DFT results

When CdMgS₂ (P1) is calculated with PET-MAD-S 1.6 (machine-learned potential), the formation energy from the elements is -1.19 eV per atom.
When La₂GeSi (Amm2) is calculated with TPSS (remark: doubtful: it includes the strain energy of another functional's geometry), the formation energy from the elements is -0.81 eV per atom.
We ran r²SCAN on ZnHgBe₂S₄ (Cm) and found that its formation energy from the elements is -0.82 eV per atom.
When Tb₂LaK₃S₆ (C2/m) is calculated with MACE-MPA-0 (machine-learned potential), the formation energy from the elements is -1.91 eV per atom.
When K2PtSe2 (Cmc21) is calculated with TM (remark: doubtful: it includes the strain energy of another functional's geometry), the formation energy from the elements is -0.89 eV per atom.
We ran r²SCAN+SOC on InAu₅ (P4/mmm) and found that its formation energy from the elements is -0.07 eV per atom.
When CdCu₂SiS₄ (Pc) is calculated with HSE06, the formation energy from the elements is -0.66 eV per atom.
We ran r²SCAN+SOC on Si4GeSn3 (Cmm2) (remark: doubtful: it includes the strain energy of another functional's geometry) and found that its formation energy from the elements is 0.15 eV per atom.
We ran r²SCAN+rVV10 on Zr3NiO (Cmcm) and found that its formation energy from the elements is -1.44 eV per atom.
When SnTaTi₂ (Ama2) is calculated with MACE-MPA-0 (machine-learned potential), the formation energy from the elements is -0.25 eV per atom.
We ran vdW-DF2 on RuTi₃ (Immm) and found that its formation energy from the elements is -0.41 eV per atom.
When HfSnTe3S (P-1) is calculated with rVV10 (remark: doubtful: it relaxed to a cell whose proportions differ from the given one's by over 8%), the formation energy from the elements is -0.55 eV per atom.
We ran r²SCAN+SOC on Au₂CuY (I4/mmm) (remark: doubtful: it includes the strain energy of another functional's geometry) and found that its formation energy from the elements is -0.54 eV per atom.
We ran MS1 on PtBaSO₆ (P312) and found that its formation energy from the elements is -1.39 eV per atom.
When Y3NiLi2Al3 (P-62m) is calculated with r²SCAN, the formation energy from the elements is -0.35 eV per atom.
We ran LDA on Zn₇MgS₆O₂ (P3m1) and found that its formation energy from the elements is -1.14 eV per atom.